Simulation summary

When Y migration by the vacancy mechanism in CuAl2 (space group I4/mcm) (on Al's site, paired with a vacancy of Al) is calculated with r²SCAN, the local magnetic moment on Y in the transition state is 0 μ_B, the saddle-point relaxation volume is 9.9 Å^3, the minimum Y-Cu distance at the transition state is 2.87 Å and the minimum Y-Al distance at the transition state is 2.92 Å.